First-principles data

Q: What does r2SCAN+rVV10 give for the hydroxylated (010) face of beta-Ga2O3, originally bearing 5.8 terminal and 5.8 bridging OH per square nanometer, of which 8.7 per square nanometer are replaced by bromine (1.37 nm² cell) (remark: a rebuilt layer, which a real surface needn't reach; from a provisional projection)?
A: The Br-Ga ICOHP (avg.), added Br attached to 1 Ga is -6.63 eV and the avg. Br-Ga bond order from ICOBI, added Br on 1 Ga is 0.94.